DFT results

r²SCAN+rVV10 gives V(Se) (q = 0) in Lu2CdSe4 [Pnma] (in the selenium-rich limit) a ΔEf of 3.4 eV.

DFT-r2SCAN predicts that a neutral Ca vacancy in Sr4CaSi2Sb [I4/mcm] (Ca-rich) has a ΔEf of 1.0 eV.

r²SCAN+rVV10 predicts that V(S) (q = 0) in Ca2Cd2As2S [R-3m] (in the sulfur-rich limit) has a ΔEf of 5.2 eV.

DFT-r2SCAN predicts that V(Al) (q = 0) in Ti2W2AlC3 [P6_3/mmc] (in the aluminum-rich limit) has a ΔEf of 1.7 eV.

DFT-r2SCAN gives a neutral Ni vacancy in Hf3NiPt2Sn3 [Imm2] (Ni-rich) a ΔEf of 2.6 eV.

DFT-r2SCAN predicts that V(Pd) (q = 0) in Pd5Tl3 [Cmcm] (in the palladium-rich limit) has a ΔEf of 0.4 eV.

DFT-r2SCAN gives V(Nd) (q = 0) in Nd28C2O41 [P-1] (in the neodymium-rich limit) a ΔEf of 7.7 eV.

DFT-r2SCAN gives V(O) (q = 0) in NaTh2(AsO4)3 [Cc] (in the oxygen-rich limit) a ΔEf of 2.2 eV.

DFT-r2SCAN predicts that a neutral Zn vacancy in Sr2Ag5Zn5 [Pmmm] (Zn-rich) has a ΔEf of 0.9 eV.

DFT-r2SCAN predicts that V(Ni) (q = 0) in W2NiPt3 [Cm] (in the nickel-rich limit) has a ΔEf of 1.8 eV.

r²SCAN+rVV10 predicts that V(Bi) (q = 0) in bismuth telluride (Bi2Te3) [Fddd] (in the bismuth-rich limit) has a ΔEf of 1.9 eV.

DFT-r2SCAN predicts that a neutral O vacancy in Pb4Ru4O13 [F-43m] (O-rich) has a ΔEf of 3.2 eV.

DFT-r2SCAN gives V(Si) (q = 0) in CsBeSiH5 [P2_1/c] (in the silicon-rich limit) a ΔEf of 0.1 eV.

DFT-r2SCAN predicts that V(Sc) (q = 0) in ScPt3 [P6_3/mmc] (in the scandium-rich limit) has a ΔEf of 5.5 eV.

DFT-r2SCAN gives V(O) (q = 0) in GeAs2O7 [P-1] (in the oxygen-rich limit) a ΔEf of 2.0 eV.

DFT-r2SCAN gives Va(O) (q = 0) in Al2VO4 [Imma] (in the oxygen-rich limit) a ΔEf of 5.8 eV.

DFT-r2SCAN predicts that a neutral Cu vacancy in KNa2Cu2AgP2 [P2/c] (Cu-rich) has a ΔEf of 1.2 eV.

r²SCAN+rVV10 gives V(W) (q = 0) in tungsten sulfoselenide (WSeS) [P-3m1] (in the tungsten-rich limit) a ΔEf of 5.9 eV.

DFT-r2SCAN predicts that a neutral O vacancy in HgTiO3 [R-3c] (O-rich) has a ΔEf of 2.7 eV.

DFT-r2SCAN gives a neutral O vacancy in GeTa4O12 [I-4] (O-rich) a ΔEf of 3.8 eV.

DFT-r2SCAN gives V(Fe) (q = 0) in FeCoPt [Imm2] (in the iron-rich limit) a ΔEf of 1.9 eV.

DFT-r2SCAN predicts that V(O) (q = 0) in KAg3O4 [Pm-3n] (in the oxygen-rich limit) has a ΔEf of 0.9 eV.

DFT-r2SCAN predicts that V(O) (q = 0) in CaPbCdHfO6 [R3] (in the oxygen-rich limit) has a ΔEf of 2.4 eV.

DFT-r2SCAN predicts that V(Cd) (q = 0) in Ca2Cd15Al2Si6O32 [P-1] (in the cadmium-rich limit) has a ΔEf of 2.9 eV.

DFT-r2SCAN predicts that a neutral O vacancy in Ni4VW3O16 [P2] (O-rich) has a ΔEf of 0.8 eV.

DFT-r2SCAN gives V(C) (q = 0) in W5Re2C7 [P-6m2] (in the carbon-rich limit) a ΔEf of 1.9 eV.

DFT-r2SCAN gives V(O) (q = 0) in KSr5Mn6O18 [P6_3/mcm] (in the oxygen-rich limit) a ΔEf of 0.5 eV.

r²SCAN+rVV10 predicts that V(Se) (q = 0) in LaYCdSe4 [Imma] (in the selenium-rich limit) has a ΔEf of 3.1 eV.

DFT-r2SCAN gives V(Ni) (q = 0) in Ni6Pt5 [P1] (in the nickel-rich limit) a ΔEf of 1.3 eV.

r²SCAN+U predicts that V(Ni) (q = 0) in Ni5MnO6 [P3_112] (in the nickel-rich limit) has a ΔEf of 1.4 eV.

DFT-HSE06 predicts that V(O) (q = 0) in Ti3O3(AsO4)2 [C2/c] (in the oxygen-rich limit) has a ΔEf of 1.9 eV.

r²SCAN+rVV10 gives V(Se) (q = 0) in LiSr3AlSb2Se2 [P2/m] (in the selenium-rich limit) a ΔEf of 5.2 eV.